DFT results

* Mo6InS8 in R-3, #148: r2SCAN meta-GGA density of states N(E) averaged over approximately EF ± 0.4 eV 0.444 states/eV per atom
* PdRuCo4Pt2 in P2/m, #10: WC theoretical bandgap 0.00 eV